First-principles data

Compound & Space group & Case & Theory & Remark & Result \\
\hline
Pd & Fm-3m, No. 225 & under (111)[1-10] shear, all other stress components relaxed & r2SCAN & a lower, probably false magnetic state was set aside & shortest interatomic distance d(Pd–Pd) at the highest stress for pairs that were neighbours before straining 2.69 Å; longest Pd–Pd bond length at peak stress (bonds as defined in the unstrained crystal) 3.01 Å \\
Pd$_6$P & P2$_1$/c, No. 14 & - & rev-vdW-DF2 & - & minimum Pd-Pd distance 2.749 Å; shortest phosphorus-palladium distance 2.268 Å \\